DFT results

Calculations on Ag5Al4 (C2/m) with DFT-r2SCAN yield an ωp of 6.67 eV, a r.m.s. Fermi speed of 10.3 ×10⁵ m/s, a λ × ρ0 of 12.1 ×10⁻¹⁶ Ω m², a plasma frequency along the direction where it is lowest of 5.72 eV, a Drude plasma energy (maximum over directions) of 7.16 eV and a ρλ product along the best axis of 10.2 ×10⁻¹⁶ Ω m². With DFT-r2SCAN, we obtain for orthorhombic Y2RhIrZn (Imm2, no. 44) an ωp of 4.02 eV, a r.m.s. Fermi speed of 5.09 ×10⁵ m/s, a λ × ρ0 of 16.3 ×10⁻¹⁶ Ω m², a plasma frequency along the direction where it is lowest of 3.46 eV, a Drude plasma energy (maximum over directions) of 4.96 eV and a ρλ product along the best axis of 11.1 ×10⁻¹⁶ Ω m². With DFT-r2SCAN, we obtain for MnGa4Al (I4/mcm) an ωp of 3.48 eV, a r.m.s. Fermi speed of 4.12 ×10⁵ m/s, a λ × ρ0 of 18.2 ×10⁻¹⁶ Ω m², a plasma frequency along the direction where it is lowest of 2.80 eV, a Drude plasma energy (maximum over directions) of 3.78 eV and a ρλ product along the best axis of 16.0 ×10⁻¹⁶ Ω m². With DFT-r2SCAN, we obtain for orthorhombic BaSrCuGe2Si (Fmmm, no. 69) an ωp of 1.62 eV, a r.m.s. Fermi speed of 3.98 ×10⁵ m/s, a λ × ρ0 of 77.1 ×10⁻¹⁶ Ω m², a plasma frequency along the direction where it is lowest of 1.24 eV, a Drude plasma energy (maximum over directions) of 1.92 eV and a ρλ product along the best axis of 55.0 ×10⁻¹⁶ Ω m². Calculations on tetragonal Ba4Cu (I4/m, no. 87) with DFT-r2SCAN yield an ωp of 1.74 eV, a r.m.s. Fermi speed of 2.55 ×10⁵ m/s, a λ × ρ0 of 45.0 ×10⁻¹⁶ Ω m², a plasma frequency along the direction where it is lowest of 1.28 eV, a Drude plasma energy (maximum over directions) of 2.41 eV and a ρλ product along the best axis of 25.4 ×10⁻¹⁶ Ω m². With DFT-r2SCAN, we obtain for Mn2Co4GaGe (R-3m) an ωp of 3.70 eV, a r.m.s. Fermi speed of 3.62 ×10⁵ m/s, a λ × ρ0 of 14.2 ×10⁻¹⁶ Ω m², a plasma frequency along the direction where it is lowest of 3.66 eV, a Drude plasma energy (maximum over directions) of 3.77 eV and a ρλ product along the best axis of 13.9 ×10⁻¹⁶ Ω m². With DFT-r2SCAN, we obtain for tetragonal Ti2PdPt2 (P4/mbm, no. 127) an ωp of 2.91 eV, a r.m.s. Fermi speed of 3.28 ×10⁵ m/s, a λ × ρ0 of 22.0 ×10⁻¹⁶ Ω m², a plasma frequency along the direction where it is lowest of 2.44 eV, a Drude plasma energy (maximum over directions) of 3.67 eV and a ρλ product along the best axis of 16.4 ×10⁻¹⁶ Ω m². With DFT-r2SCAN, we obtain for cubic TiWMn2 (Fm-3m, no. 225) an ωp of 3.66 eV, a r.m.s. Fermi speed of 5.13 ×10⁵ m/s and a λ × ρ0 of 20.3 ×10⁻¹⁶ Ω m². Calculations on orthorhombic NbVNi (Imma, no. 74) with DFT-r2SCAN yield an ωp of 3.23 eV, a r.m.s. Fermi speed of 2.28 ×10⁵ m/s, a λ × ρ0 of 11.6 ×10⁻¹⁶ Ω m², a plasma frequency along the direction where it is lowest of 2.80 eV, a Drude plasma energy (maximum over directions) of 3.59 eV and a ρλ product along the best axis of 10.0 ×10⁻¹⁶ Ω m². With r²SCAN+rVV10, we obtain for ZrInSb (P4/nmm) an ωp of 4.11 eV, a r.m.s. Fermi speed of 6.21 ×10⁵ m/s, a λ × ρ0 of 18.5 ×10⁻¹⁶ Ω m², a plasma frequency along the direction where it is lowest of 3.33 eV, a Drude plasma energy (maximum over directions) of 4.46 eV and a ρλ product along the best axis of 15.9 ×10⁻¹⁶ Ω m². Calculations on monoclinic LaRhBi2 (C2/c, no. 15) with r²SCAN+rVV10 yield an ωp of 3.13 eV, a r.m.s. Fermi speed of 4.14 ×10⁵ m/s, a λ × ρ0 of 23.2 ×10⁻¹⁶ Ω m², a plasma frequency along the direction where it is lowest of 2.52 eV, a Drude plasma energy (maximum over directions) of 4.04 eV and a ρλ product along the best axis of 15.5 ×10⁻¹⁶ Ω m². Calculations on La4AgAuN (Cmcm) with DFT-r2SCAN yield an ωp of 2.69 eV, a r.m.s. Fermi speed of 2.92 ×10⁵ m/s, a λ × ρ0 of 22.4 ×10⁻¹⁶ Ω m², a plasma frequency along the direction where it is lowest of 1.58 eV, a Drude plasma energy (maximum over directions) of 3.14 eV and a ρλ product along the best axis of 17.1 ×10⁻¹⁶ Ω m².